Computed values

1. decomposition of adsorbed Ti(NH3)Cl3 to adsorbed TiCl3 and adsorbed NH3 on N/Ti-terminated TiN(100): rev-vdW-DF2 (remark: this method missed its lab check) reaction barrier measured from the adsorbed reactant 0.79 eV
2. CH3NCCH2* → CH2CNCH2* + H* step on the Si-terminated IrSi(011) slab (axes b < a < c): r2SCAN+rVV10//rev-vdW-DF2 (remark: the same calculation in rev-vdW-DF2 missed its lab check) reaction barrier measured from the adsorbed reactant 1.65 eV, Ea,app (from the gas-phase reactant) -1.43 eV
3. the reaction HCO* → CH* + O* on Ir(111): rev-vdW-DF2 (remark: this method missed its lab check) reaction barrier measured from the adsorbed reactant 1.42 eV
4. reaction MoH(NH3)Cp2* → MoHCp2* + NH3* on Mo/N-terminated β-Mo2N(001): optB88-vdW//rev-vdW-DF2 (remark: the same calculation in rev-vdW-DF2 missed its lab check) reaction barrier measured from the adsorbed reactant 0.59 eV
5. elementary step SiCl2N(CH3)2* → N(CH3)2* + SiCl2* over silicon-terminated ZrSi2(021) indexed with c < a < b: optB88-vdW//rev-vdW-DF2 (remark: the same calculation in rev-vdW-DF2 missed its lab check) reaction barrier measured from the adsorbed reactant 0.61 eV
6. CH3OH* → CH2OH* + H* on Al/Ni-terminated NiAl(110): r2SCAN+rVV10//rev-vdW-DF2 (remark: the same calculation in rev-vdW-DF2 missed its lab check) reaction barrier measured from the adsorbed reactant 1.33 eV, Ea,app (from the gas-phase reactant) 0.52 eV
7. CH3NH(a) → CH3(a) + NH(a) at the Al-terminated RuAl(100) surface: optB88-vdW//rev-vdW-DF2 (remark: the same calculation in rev-vdW-DF2 missed its lab check) reaction barrier measured from the adsorbed reactant 2.21 eV
8. AlH3Br* → AlH2Br* + H* on W(110): r2SCAN+rVV10//rev-vdW-DF2 (remark: the same calculation in rev-vdW-DF2 missed its lab check) reaction barrier measured from the adsorbed reactant 0.03 eV
9. Ni(CH2CCH2)* ⟶ Ni* + CH2CCH2* dissociation on the Si-terminated (111) facet of NiSi2: RPBE//rev-vdW-DF2 (remark: the saddle has no imaginary mode on a rigid slab) reaction barrier measured from the adsorbed reactant 0.14 eV
10. reaction HCOOH* → HCO* + OH* on Mo(110) precovered with 1.7 PhEt per nm², 1.75 nm² cell, PhEt: ethylbenzene: optB88-vdW//rev-vdW-DF2 (remark: the same calculation in rev-vdW-DF2 missed its lab check on clean surfaces' barriers; the search may have missed a lower arrangement of the layer) reaction barrier measured from the adsorbed reactant 0.37 eV, reverse reaction barrier with respect to separately adsorbed products 1.68 eV
11. dissociation of BH2OCH(CH2N(CH3)2)(CH3)* into dmap* and BH2* on the Cu(111) surface, dmap: 1-dimethylamino-2-propoxide: RPBE//rev-vdW-DF2 (remark: the reactant is unbound in this method, so this means little) reaction barrier measured from the adsorbed reactant 1.34 eV
12. surface dissociation step C2H4(ad) → 2 CH2(ad) on Al3Sc(111), Al/Sc termination: rev-vdW-DF2 (remark: this method missed its lab check) reaction barrier measured from the adsorbed reactant 1.35 eV, Ea,app (from the gas-phase reactant) 0.36 eV